Simulation summary

a mean-field microkinetic model on r2SCAN+rVV10//rev-vdW-DF2 (worse than guessing on published processes) run on MoSi₂ thermal ALD using MoCl₄ as the first precursor and Si₃H₈ as the second, on the Mo/Si-terminated tetragonal MoSi₂(110) substrate, doses: 10 Pa for 2 s then 100 Pa for 10 s, with 5 s purges (remark: this model missed its lab check; self-limited growth; the amount may depend on the film's assumed reach; the outcome rests on a by-product's vapour pressure, which is very unsure) finished: net Mo deposition per ALD cycle at 400 °C = 18 atoms/nm², net Si deposition per ALD cycle at 400 °C = 35 atoms/nm²
PBEsol ΔSCF on r2SCAN+rVV10 geometries run on AlN(10-10), with one F on each top Al and one H on each top N, surface Al atom (bonded to F and 3 N, and to N of the adsorbate; 1.2 Å below the adsorbate-free surface's top heavy atom) beside intact adsorbed Hf(NMe2)4, coverage 1.08 per nm² (remark: its lab check passed, but had no case like this) finished: Al 2p3/2 binding energy shift relative to the substrate peak = 0.67 eV
PW6B95-D3(BJ)//ωB97X-D3(BJ) run on gaseous RhO(C2H4)2(acac), acac: acetylacetonate (remark: the singlet is spin-contaminated, so the true gap may be twice this) finished: S–T gap (E_singlet − E_triplet) = 32.2 kJ/mol
r2SCAN+rVV10 run on In₂O₃ with an amorphous structure, one He atom, at one cell's lowest site, centred 2.18 Å from the nearest atom of the undisturbed glass, closest contact He to O 2.28 Å (remark: not checked against measurements; a learned potential made the glass) finished: ΔE_sol (free gas → dissolved state, negative if exothermic) = 0.48 eV, vibrational zero-point contribution to the solution energy E_sol = 0.07 eV
CCSD(T)//ωB97X-D3(BJ) run on gas-phase dissociative ionization e⁻ + Ta(NEt)I3 → TaI3⁺ + NEt + 2 e⁻ (remark: not checked against measurements) finished: 0 K thermochemical threshold energy = 13.40 eV
HSE06 on r2SCAN geometries run on amorphous Ga-Zn oxide (Ga:Zn = 1:5), O atom (bonded to 3 Zn; 2.81 Å from the defect) at an O vacancy holding two H (charge +2; as one H on metal and a hydroxyl; the missing O was bonded to 1 Ga and 3 Zn; nearest metals Ga at 1.8 Å, Zn at 1.9 Å, Zn at 2.5 Å, Ga at 3.2 Å and Zn at 3.2 Å) (remark: such values missed their lab check; a learned potential made the glass) finished: ¹⁷O C_Q = 3.39 MHz
HSE06 band edges on the r2SCAN+rVV10 line-up run on wurtzite Al₀.₆₇Sc₀.₃₃N(0001) capacitor with short-circuited Mo(110) electrodes, 8 cation planes thick, ordered alloy with zigzag chains of the rarer cation, bcc Mo strained to fit the film, single domain, with In in place of all the outermost cations at its top interface, polarized toward the top interface (remark: this method missed its lab check; an interface reacted) finished: electron SBH at the interface on the tail side of the polarization vector = 1.22 eV, electron injection barrier at the electrode to which the polarization points = 1.45 eV, hole barrier Φh at the interface with negative bound polarization charge = 2.94 eV, hole injection barrier at the electrode to which the polarization points = 2.71 eV
harmonic transition-state theory on rev-vdW-DF2 run on CH₃CHO* → CH₃CO* + H* step on the (001) face of Al/Cu-terminated η2-CuAl, indexed with b < c < a (remark: this method missed its lab check on barriers) finished: log10 k_fwd (s⁻¹) at 200 °C = 7.1, log10 k_fwd (s⁻¹) at 300 °C = 8.1, log10 k_fwd (s⁻¹) at 400 °C = 8.8, log10 of the backward rate constant in site⁻¹ s⁻¹ at 300 °C and unit coverages = 10.5, base-10 logarithm of the reactive sticking coefficient at 300 °C = 0.0
DFT-LDA run on rock salt Al0.75Sc0.25N with Mg on 8.33% of the cation sites and Si on 8.33% of the cation sites, stress-free, one quasi-random Al28Sc12Si4Mg4N48 cell (remark: the same calculation in r2SCAN+rVV10 missed its lab check) finished: ΔE relative to wurtzite = 87.1 meV per formula unit
r²SCAN run on defect complex of an oxygen vacancy and an added chlorine atom near the a-ZrO₂/a-Al₂O₃ heterointerface, 0.1 Å into the amorphous Al2O3 from interface 1 (remark: one site in one model; not checked against measurements) finished: energy required to remove the Cl atom to a free neutral atom at fixed defect charge +1 = 4.43 eV, energy required to remove the Cl atom to a free neutral atom at fixed defect charge 0 = 3.35 eV, energy released on binding a free Cl atom, with the Fermi level at the conduction-band minimum of amorphous ZrO₂ = 3.35 eV
r2SCAN+rVV10 run on O/InP(110) with 2.0 O atoms nm⁻² adsorbed on the originally clean surface, reaction H2O(g) → O(surface) + H2(g), 1.47 nm² cell (remark: this method missed its lab check on metals; a rebuilt layer, which a real surface needn't reach) finished: mean energy of reaction for building up this coverage from zero = -0.38 eV
r²SCAN run on amorphous Ga-Zn oxide (Ga:Zn = 1:1), O atom (bonded to 1 Ga and 2 Zn; 3.21 Å from the defect) at interstitial H (charge -1; as H on metal; nearest metals Ga at 1.6 Å, Zn at 1.7 Å, Zn at 2.7 Å, Ga at 2.7 Å and Ga at 3.2 Å) (remark: such values missed their lab check; a learned potential made the glass; usually not the lowest form at this charge; includes a lasting rearrangement of the glass) finished: ¹⁷O C_Q = 5.59 MHz, η (EFG) = 0.49
r2SCAN+rVV10 on rev-vdW-DF2 geometries run on bare Rh(111) surface, ordered monolayer of the alkyne C8H6 (R-C≡CH → RCC* + ½ H2, R = phenyl), 4.6 molecules per nm², 2 per cell (remark: this kind of calculation missed its lab check; such changes were mostly too negative) finished: work-function modification Δϕ due to the coating = -1.53 eV
harmonic transition-state theory on optB88-vdW//rev-vdW-DF2 run on reaction Ru(PhEt)(chd)* → Ru(PhEt)* + chd* on Ru(0001) precovered with 0.6 PhEt per nm², 1.59 nm² cell, PhEt: ethylbenzene, chd: 1,3-cyclohexadiene (remark: the same calculation in rev-vdW-DF2 missed its lab check on clean surfaces' barriers; the barrier may be too high, as the path starts above the reactants' lowest state; may be too fast, as any rise to the separated fragments isn't counted; further bonds break past the saddle) finished: log10 k_fwd (s⁻¹) at 200 °C = -25.1, log10 k_fwd (s⁻¹) at 300 °C = -18.2, log10 k_fwd (s⁻¹) at 400 °C = -13.3, log10 of the reactive sticking coefficient at 300 °C, neglecting site blocking by the layer = -21.7
RPBE//r2SCAN+rVV10 run on hydroxylated monoclinic HfO2(-111), with 2.3 terminal OH and 2.3 bridging OH per nm², reaction O-AlMe(OiPr)* + H2O → O-Al(OH)(OiPr)* + CH4 (co-reactant's ligand exchange; following O-H* + AlMe2(OiPr) → O-AlMe(OiPr)* + CH4; the grafted Al is bonded to one O and one OH of the surface), 1.31 nm² cell (remark: not checked against measurements) finished: energy of adsorption before reaction, with negative values for bound states = -0.69 eV, energy change on going from the separated reactants to the separated products = -1.19 eV, reaction energy ΔE, separated reactants → adsorbed products (before desorption) = -1.00 eV, desorption energy of the gas-phase product = -0.19 eV
r2SCAN with HSE06 band edges run on rhombohedral barium metatitanate (R3m, No. 160), Be_Ba defect (remark: the carriers may be the host's own; a charge may not be stable) finished: max. stable charge state q = 2 e
HSE run on c-boron nitride, Co_B defect, charge +1, spin 1/2, about Cs symmetry, nucleus: B with 4 N at 1.55 to 1.56 Å, 2.64 Å from the atom with the most spin, mean of 2 alike (remark: in a test radical the isotropic part was over 25% off the all-electron value) finished: ¹¹B isotropic HFCC = 6.16 MHz, ¹¹B anisotropic hyperfine constant b (A∥ = a + 2b) = 1.33 MHz
HSE06 on r2SCAN geometries run on amorphous oxide with a metal composition of In:Ga:Zn = 2:1:1, O atom (bonded to 1 In and 2 Ga at 1.80 to 2.20 Å), defect-free, quenched sample 8 (remark: such values missed their lab check; a learned potential made the glass; the sign means little, as η is near 1) finished: ¹⁷O C_Q = 4.95 MHz
LAK on r2SCAN geometries run on amorphous In-Zn oxide (In:Zn = 1:5), H atom (neighbours Zn at 1.75 Å (which has 3 O), Zn at 1.80 Å (3 O); nearest O at 2.70 and 2.79 Å) at an O vacancy holding one H (charge 0; as H on metal; the missing O was bonded to 1 In and 3 Zn; nearest metals Zn at 1.9 Å, Zn at 2.2 Å, Zn at 2.2 Å, In at 2.7 Å and Zn at 3.1 Å) (remark: a learned potential made the glass; it may ionize in a larger cell; this form is never the stable one in HSE06) finished: l = 0 component of the spin population in the atom's PAW augmentation sphere = 0.005 electrons
GGA-PBEsol run on tetragonal HfO₂:Si,Sn (P42/nmc, 6.25% Si and 6.25% Sn relative to all cations), stress-free, one quasi-random Hf28Si2Sn2O64 cell (remark: not checked against measurements; the tetragonal cell is distorted, and is tetragonal only on average) finished: ⟨ε∞⟩ = 4.95
DFT-LDA run on wurtzite-type AlN containing Hf at 6.25% of cation sites and charge-balancing cation vacancies at 2.08% of cation sites, (0001) film at +3% biaxial strain, one quasi-random Al44Hf3N48 cell, uniform polarization reversal through the layered hexagonal structure (remark: the same calculation in r2SCAN+rVV10 missed its lab check; real films switch at far lower fields) finished: Ec (intrinsic, max. path slope, forward) = 14.1 MV/cm, intrinsic coercive field for backward switching, from the steepest slope of the energy path = 14.2 MV/cm
r2SCAN molecular dynamics run on Si₀.₅Ge₀.₅(100)-(2 × 1) with singly H-capped dimer atoms and 3.3 × 10¹⁴ cm⁻² of added O, recoil ejection of SiO2 from the surface, kick along the outward normal to the group SiO2 as a whole with ligands that it shared with its neighbours, which has 1 Si-Ge, 1 Si-O and 2 O-Si bonds to the surface and whose Si lies 2.69 Å below the highest atom, 1.22 nm² cell at 0 K, one trajectory after a recoil of 16.15 eV, the departing fragment being the kicked atoms with any ligands that hung on them, less any that have broken away finished: μ of the departing fragment within its integration spheres at 83.02 fs = 0.36 Bohr magnetons, μ of the departing fragment within its integration spheres at 100.85 fs = 0.40 Bohr magnetons, μ of the departing fragment within its integration spheres at 123.35 fs = 0.47 Bohr magnetons, μ of the departing fragment within its integration spheres at 157.85 fs = 0.01 Bohr magnetons
r²SCAN run on Ir atom inserted into amorphous TiO₂, charge +1, mean over cells (remark: a learned potential made the glass) finished: Q_Bader(Ir) at the saddle point of the migration path = 0.72 e, net spin moment at the migration saddle point = 0.0 Bohr magnetons, dNN(Ir) at the migration transition state = 1.98 angstrom, host strain energy at the saddle point of the hop = 2.55 eV
r2SCAN+rVV10 with HSE06 band edges run on stibnite diantimony trisulfide, Agᵢ defect, in the growth that favours it most, with chemical potentials relative to the elements of 0 eV for Ag (remark: a lower state may be missing; not checked against measurements) finished: formation energy (charge +3, Fermi level at VBM) = -0.97 eV, formation energy (charge +2, Fermi level at VBM) = -0.14 eV, formation energy (charge +1, Fermi level at VBM) = -0.34 eV, formation energy (charge 0, Fermi level at VBM) = 1.20 eV, formation energy (charge -1, Fermi level at VBM) = 2.31 eV, formation energy for EF in the middle of the band gap = 0.57 eV